formula; method; remark; result; experiment
LiI(110) with an Ag2O3(010) overlayer; r2SCAN+rVV10; -; "work of separation (WoS) 1.25 J m-2; minimum distance across the interface d_min 1.88 Å; interface dipole potential step ΔV 0.76 eV"; -
RuAl(110) with a PaIr3(110) overlayer; r2SCAN+rVV10; -; "work of separation (WoS) 5.19 J m-2; minimum distance across the interface d_min 2.51 Å; work function of the film minus that of the substrate -0.28 eV"; -
HfGeTe4(010) with an YScO3(100) overlayer; r2SCAN+rVV10; -; "work of separation (WoS) 0.40 J m-2; minimum distance across the interface d_min 2.54 Å; interface dipole potential step ΔV -0.31 eV"; -
NdBO3(011) with a hexagonal MoS2(0001) overlayer; r2SCAN+rVV10; -; "work of separation (WoS) 0.44 J m-2; minimum distance across the interface d_min 3.15 Å; interface dipole potential step ΔV 0.29 eV"; -
diamond-type C(001) covered by Pt(111); r2SCAN+rVV10; this method failed its lab check; "interfacial cleavage energy 4.37 J m-2; Wad (capped at 2γ_metal) 4.20 J m-2"; Pt on C (graphite): work of adhesion 2.19 J/m² (2073 K, liquid metal, carbon-free melt, non-equilibrium contact)
B-terminated NbB2(0001) covered by Sb(0001); r2SCAN+rVV10; -; "interfacial cleavage energy 0.92 J m-2; Wad (capped at 2γ_metal) 0.60 J m-2; Young's contact angle 0 °; metal–substrate distance 2.31 Å"; -
P-3m1 ZrTe2(0001) on I4/mmm Ca4P2O(101); r2SCAN+rVV10; this method failed a lab check: work of separation; work of separation (WoS) 0.67 J m-2; -
R-3 CaSnF6(01-12) on F-43m InSb(110); r2SCAN+rVV10; -; "work of separation (WoS) 0.27 J m-2; minimum distance across the interface d_min 2.25 Å; interface dipole potential step ΔV 0.14 eV"; -
CuAlSe2(110) with an InGaP2(100) [zincblende (110)] overlayer; r2SCAN+rVV10; -; "work of separation (WoS) 1.50 J m-2; minimum distance across the interface d_min 2.20 Å; interface dipole potential step ΔV 0.03 eV"; -
InSiSe3 bilayer; r2SCAN+rVV10; this method failed a lab check: work of separation; reversible work of separation per unit interface area 0.254 J m-2; -
Cr(110) on GaN(10−10) (wurtzite structure); r2SCAN+rVV10; this method failed its lab check; "interfacial cleavage energy 2.77 J m-2; Wad (capped at 2γ_metal) 2.77 J m-2; Young's contact angle 97 °"; -
GaP(110) with a ThRh3(100) overlayer; r2SCAN+rVV10; this method failed a lab check: work of separation; work of separation (WoS) 4.00 J m-2; -
I4/mmm MoSi2(001) on Pnma YScO3(001); r2SCAN+rVV10; this method failed a lab check: work of separation; work of separation (WoS) 2.36 J m-2; -
Te(10-10) with a SnSb2Te4(0001) overlayer; r2SCAN+rVV10; -; "work of separation (WoS) 0.24 J m-2; minimum distance across the interface d_min 3.50 Å; interface dipole potential step ΔV -0.03 eV"; -
Ni3Si(100) with a MgAu(100) overlayer; r2SCAN+rVV10; -; "work of separation (WoS) 3.34 J m-2; minimum distance across the interface d_min 2.46 Å; work function of the film minus that of the substrate -0.25 eV"; -
baddeleyite-type HfO2(−111) covered by Ir(111); r2SCAN+rVV10; this method failed a lab check: a work of adhesion's change between two substrates; "interfacial cleavage energy 1.45 J m-2; Wad (capped at 2γ_metal) 1.45 J m-2; Young's contact angle 120 °"; -
TiSe2(0001) with a TbHg(111) overlayer; r2SCAN+rVV10; -; "work of separation (WoS) 1.89 J m-2; minimum distance across the interface d_min 2.75 Å; work function of the film minus that of the substrate -2.69 eV"; -
AcH2(111) with a Co2MnSn(111) overlayer; r2SCAN+rVV10; -; "work of separation (WoS) 2.49 J m-2; minimum distance across the interface d_min 1.85 Å; work function of the film minus that of the substrate 1.82 eV"; -
Sb2Te3(0001) with a GeSe(001) overlayer; r2SCAN+rVV10; -; "work of separation (WoS) 0.26 J m-2; minimum distance across the interface d_min 3.22 Å; interface dipole potential step ΔV 0.07 eV"; -
P63/mmc Ti(10-10) on Aea2 Si2CN4(100); r2SCAN+rVV10; this method failed a lab check: work of separation; work of separation (WoS) 3.25 J m-2; -
Ni3N(11-21) with a Hf(10-11) overlayer; r2SCAN+rVV10; -; "work of separation (WoS) 5.69 J m-2; minimum distance across the interface d_min 2.07 Å; work function of the film minus that of the substrate -1.17 eV"; -
Ti(0001) on KMgF3(110) (cubic perovskite structure); r2SCAN+rVV10; this method failed a lab check: a work of adhesion's change between two substrates; "interfacial cleavage energy 1.09 J m-2; Wad (capped at 2γ_metal) 1.09 J m-2; Young's contact angle 123 °"; -
SrPd2(111) with a Ta5Ge3(101) overlayer; r2SCAN+rVV10; -; "work of separation (WoS) 2.72 J m-2; minimum distance across the interface d_min 2.43 Å; work function of the film minus that of the substrate 1.09 eV"; -
R-3m Bi2Te2S(0001) on Cmcm NaAlF4(010); r2SCAN+rVV10; -; "work of separation (WoS) 0.21 J m-2; minimum distance across the interface d_min 3.28 Å; interface dipole potential step ΔV 0.15 eV"; -
GeSb2Te4(0001) with a LaInO3(110) overlayer; r2SCAN+rVV10; -; "work of separation (WoS) 0.30 J m-2; minimum distance across the interface d_min 3.09 Å; interface dipole potential step ΔV -0.33 eV"; -
CoB(110) with a Cr2AlC(0001) overlayer; r2SCAN+rVV10; -; "work of separation (WoS) 5.15 J m-2; minimum distance across the interface d_min 2.03 Å; work function of the film minus that of the substrate -0.52 eV"; -
ZnTe(110) with a PbSe(110) overlayer; r2SCAN+rVV10; -; "work of separation (WoS) 0.78 J m-2; minimum distance across the interface d_min 2.46 Å; interface dipole potential step ΔV -0.59 eV"; -
Bi2Al4O9(010) with a GaAs(110) overlayer; r2SCAN+rVV10; -; "work of separation (WoS) 0.43 J m-2; minimum distance across the interface d_min 1.92 Å; interface dipole potential step ΔV 1.27 eV"; -
TaVO5(100) with an AlInP2(100) [zincblende (110)] overlayer; r2SCAN+rVV10; -; "work of separation (WoS) 0.71 J m-2; minimum distance across the interface d_min 1.80 Å; interface dipole potential step ΔV -0.41 eV"; -
P6/mmm MgB2(10-11) on Fm-3m PbS(100); r2SCAN+rVV10; this method failed a lab check: work of separation; work of separation (WoS) 1.36 J m-2; -
P21/m Zn3Mo2O9(001) on P63mc CdSe(11-20); r2SCAN+rVV10; -; "work of separation (WoS) 0.70 J m-2; minimum distance across the interface d_min 2.27 Å; interface dipole potential step ΔV 1.38 eV"; -
R-3m CdCN2(11-20) on Fm-3m Na2S(110); r2SCAN+rVV10; -; "work of separation (WoS) 0.84 J m-2; minimum distance across the interface d_min 2.37 Å; interface dipole potential step ΔV 0.22 eV"; -